DFT results

At the r2SCAN+rVV10 with HSE06 band edges level, Fd-3m LaPt2(100) on F-43m CuI(110) (remark: this method failed a lab check: a barrier's change between two metals on one substrate) shows an n-type Schottky barrier height of 1.40 eV and a p-type Schottky barrier height of 1.16 eV.
According to r2SCAN+rVV10, a film of hexagonal CdS(10-10) on tetragonal InGaSb<sub>2</sub>(100) [zincblende (110)] has a work of separation per unit area of 0.419 J m⁻², a minimum interfacial distance of 2.55 Å and an interface dipole Δ of 0.391 eV.